DFT results

Calculations on the gas-phase dissociative electron attachment e⁻ + HfCl3(acac) → HfCl2(acac)⁻ + Cl (acac: acetylacetonato) with PBE0-D3(BJ)//ωB97X-D3(BJ) (remark: not checked against measurements; a ground state's spin is unsure) yield a thermochemical threshold energy at 0 K of 3.40 eV. Calculations on the perovskite phase of SrTiO3 ((001) film at +3% biaxial strain, space group Ima2, pseudocubic axes a ≤ b, single domain at 0 K and fixed strain) with r2SCAN+rVV10 with PBEsol's Born charges and ε∞ (remark: this method missed its lab check; the cell is polar, so this may be a frozen ferroelectric's response; omits the quantum motion that keeps real SrTiO3 non-polar) yield a permittivity between fields of ±1 MV/cm (normal to the film) of 63.0, a polarization induced by 1 MV/cm (normal to the film) of 5.49 μC/cm² and an energy density stored at 1 MV/cm (normal to the film) of 2.73 J/cm³. Calculations on one Ir atom on free-standing graphene with a 21.8° tilt boundary of pentagons and heptagons with r2SCAN+rVV10 (remark: not checked against measurements) yield a barrier to pass through the sheet from where it lands of 3.82 eV. Calculations on the Sc + Nb system (two neutral atoms in free space) (lowest electronic state found, relative to the separate atoms) with scalar-relativistic Hartree-Fock (remark: not checked against measurements) yield an interaction energy (1.2 Å apart) of 53.15 eV, an interaction energy (1.3 Å apart) of 34.96 eV, an interaction energy (1.4 Å apart) of 23.00 eV, an interaction energy (1.5 Å apart) of 15.19 eV, an interaction energy (1.6 Å apart) of 10.21 eV and an interaction energy (1.8 Å apart) of 5.160 eV. Calculations on a single Cu adatom at an In-substituted A-type step of Cu(111), with every second edge atom replaced by In with r2SCAN+rVV10 (remark: this method missed its lab check on metal adatoms; the adatom is metastable, as it's lower once it enters or rearranges the surface; the added element's arrangement is assumed) yield an adsorption energy at the step's foot, from the free atom (negative if bound) of -3.833 eV. Calculations on an ordered monolayer of the thiol C12H26S (R-SH → RS* + H*, R = dodecyl, H* on a surface anion) on bare α-Al2O3(0001) slab with r2SCAN+rVV10 on rev-vdW-DF2 geometries (remark: this kind of calculation missed its lab check) yield a packing density with the lowest energy per molecule (out of 2.56, 3.41 and 5.11) of 3.41 molecules/nm². With rev-vdW-DF2, we obtain for conversion of the ring substituent C(CH)(CH3) to C(C)(CH3) in adsorbed cyclo[C(C(CH)(CH3))CHCHC(CH2)CHCH] by O*, with formation of OH*, on Ru(10-11) (remark: not checked against measurements) a reaction energy (each species adsorbed separately) of 0.26 eV. Calculations on yttrium replacing hafnium paired with a vacancy of oxygen at the 180-degree domain wall on (010) in polar orthorhombic (Pca21) Hf0.5Zr0.5O2 (with the tetragonal pattern kept and the polar layers in register, cations ordered in planes that alternate along c, charge +1, defect at (0, 0, 0) and (-0.25, -0.25, -0.25) of the non-polar parent's cell, 3-fold O site, one defect per 53 Å² of wall) with r2SCAN+rVV10 (remark: the defect changes its form as the wall passes) yield a shortest bond of Y (in its preferred domain) of 2.12 Å and a Bader charge of Y (in its preferred domain) of 2.22 e. Calculations on aqueous [Zn(C2H6O2)(H2O)4]²⁺ (octahedral, singlet, ligand bound by 2 alcohol OH, protonated at coordinated alcohol O ×2; ligand, in any protonation state: ethylene glycol) with B3LYP-D4/C-PCM with no outer waters yield a O-H bond length of the most positive H of 0.972 Å, a zero-point energy of 485.4 kJ/mol and a coordination number of Zn of 6. With ωB97X-D3(BJ), we obtain for the gas-phase oxidative addition RhCp + H2O → RhHCp(OH) a Hirshfeld charge on the Rh in the product of 0.34 e. With r²SCAN, we obtain for the barium niobium oxide BaNb7O9 in P4/mmm (r2SCAN structure) a ballistic conductance per area (across the (001) plane) of 0.127 ×10¹⁵ S/m², a ballistic conductance per area (across the (100) plane) of 0.339 ×10¹⁵ S/m², a ballistic conductance per area (across the (110) plane) of 0.324 ×10¹⁵ S/m², a ballistic conductance per area (across the (101) plane) of 0.323 ×10¹⁵ S/m² and a ballistic conductance per area (across the (111) plane) of 0.318 ×10¹⁵ S/m². Calculations on the indium phosphide InP in F-43m (under a constant hydrostatic pressure of 8 GPa, in tension along [100], other stresses relaxed, stress and strain counted from the hydrostatic state) with r²SCAN yield a transverse strain (along [010], at 1% tensile strain) of -0.4 %, a transverse strain (along [010], at 2.5% tensile strain) of -1.0 %, a transverse strain (along [010], at 5% tensile strain) of -2.0 %, a transverse strain (along [010], at 7.5% tensile strain) of -2.9 %, a transverse strain (along [010], at 10% tensile strain) of -3.7 % and a transverse strain (along [010], at 12.5% tensile strain) of -4.5 %.